{"formula": "GaB4P5", "sg": "R3m", "xc": "PET-OMat-S (machine-learned potential)", "elastic constant C44 [GPa]": 96.13, "Poisson's ratio (Hill average)": 0.178, "Vickers hardness (empirical estimate) [GPa]": 15.66, "longitudinal speed of sound in a polycrystal [km/s]": 8.883, "transverse speed of sound in a polycrystal [km/s]": 5.560, "elastic Debye temperature [K]": 770.4}